1L-MoS2 on a TiC(100) electrode / r2SCAN+rVV10 / unrelaxed interfacial cleavage energy 0.450 J m⁻² / interfacial separation d_int 3.115 Å / work function Φ of the contact 4.659 eV / shift of the vacuum level caused by the 2D overlayer 0.080 eV